Computed values

According to DFT-PBEsol, Ru5Co(10-10) surface (space group R32, No. 155) (4.0 Å film) has an electron work function of 4.55 eV. At the r²SCAN+SOC level, ZrPt2Si2(100) surface (space group P4/nmm, No. 129) (3.9 Å film) shows an electron work function of 4.19 eV. At the DFT-r2SCAN level, the (110) surface of Hf5MnRh4 (space group P4/mmm) (4.5 Å film) (remark: doubtful) shows an electron work function of 3.93 eV. According to DFT (LDA), PtNi3Cu2Al4(11-20) surface (space group P3m1, No. 156) (4.0 Å film) has an electron work function of 4.66 eV. According to r²SCAN+rVV10, Ti3Ru(010) surface (space group Immm, No. 71) (8.9 Å film) has an electron work function of 4.64 eV. According to WC, the (001) surface of Fe4PdNi7 (space group P-1) (18.4 Å film) has an electron work function of 4.76 eV. According to rev-vdW-DF2, the (110) surface of Ca3AgIn2 (space group P4/mmm) (13.1 Å film) has an electron work function of 3.40 eV. At the HSEsol level, LaNi2SnP(100) surface (space group P4/nmm, No. 129) (8.5 Å film) shows an electron work function of 3.98 eV. At the DFT-r2SCAN level, CeRuSn(001) surface (space group C2/m, No. 12) (9.6 Å film) shows an electron work function of 4.15 eV. According to r²SCAN+rVV10, the (11-20) surface of Rh3Co4 (space group R-3m) (5.2 Å film) has an electron work function of 4.45 eV. At the r²SCAN-L level, the (0001) surface of In2Se (space group P63/mmc) (22.5 Å film) shows an electron work function of 3.40 eV. At the DFT-PBEsol level, the (11-20) surface of Fe3CoNi (space group R3m) (7.4 Å film) (remark: not the ground state) shows an electron work function of 4.21 eV. According to DFT-HSE06, Ti2Nb(001) surface (space group I4/mmm, No. 139) (8.7 Å film) has an electron work function of 3.37 eV. According to DFT-HSE06, a (001)-cut slab of Au5Ag6Ga (about 12 Å thick ({110} on the underlying tetragonal axes), with In for the outermost Ag) (remark: doubtful) has an electron work function of 4.18 eV. At the DFT-PBEsol level, the (110) surface of CoNi4 (space group I4/m) (7.8 Å film) shows an electron work function of 4.56 eV. According to MS1, Y5SiSe4(100) surface (space group I4/m, No. 87) (13.6 Å film) has an electron work function of 2.47 eV.